DFT results

At the r2SCAN on r2SCAN+rVV10 geometries level, a surface Ta atom (bonded to H and 10 Ta; level with the adsorbate-free surface's top heavy atom; one of 4 alike) beside the adsorbed product of the step SiH3* → SiH2* + H* (earlier: SiH4 dissociates at its bond to H) on bare Ta(110) slab (coverage 0.81 × 10¹⁴ cm⁻²) (remark: the product may have lower forms) shows a ground-state q_Bader(Ta) of 0.06 e, a q_Bader(Ta) with the core hole (hole charge included) of -0.63 e and an initial-state ΔBE(Ta 4f7/2) range across like atoms (max − min) of 0.22 eV.